## Se vacancy with added O near the interface of amorphous HfO2 on monolayer WSe2, 1.6 Å inside the WSe2 monolayer, measured from interface 1
HISS results
remark: one site in one model; shallow levels aren't counted
stable charge state q for all Fermi levels in the gap of the WSe2 monolayer: 0.00 e